With ωB97M-V//ωB97X-D3(BJ), we obtain for the gas-phase dissociative ionization e⁻ + SeH(SiH3) → SeH + SiH3⁺ + 2 e⁻ (remark: not checked against measurements) a 0 K thermochemical limit for the reaction of 11.18 eV.
Calculations on layered hexagonal (held flat) Al0.67Sc0.33N with Gd on 8.33% of the cation sites (stress-free, one quasi-random Al28Sc16Gd4N48 cell) with r2SCAN+rVV10 (remark: the same calculation in HSE06 missed its lab check; 4f levels left out) yield a calculated band gap E_g (counting any defect levels) of 1.48 eV.